First-principles data

phosphosilicate glass with one P to eight Si (modelled as Si32P4O74), reaction P-O + H2O → P-OH + H-O of one molecule with one P-O bond, at one 1.58 Å bond picked for a low transition state and for a low product, with the attacked P bonded to 4 O, and the leaving O to 1 P and 1 Si at an angle of 147° to the bond, with the molecule beside it, before it reacts by r2SCAN+rVV10 (remark: the glass is a bond-switching model) -> distance between the attacked P and the leaving O 1.57 Å, separation between the P under attack and the incoming molecule's O 3.23 Å, distance between the O of the molecule and the transferred H 0.98 Å, O(leaving)–H(transferred) distance 2.85 Å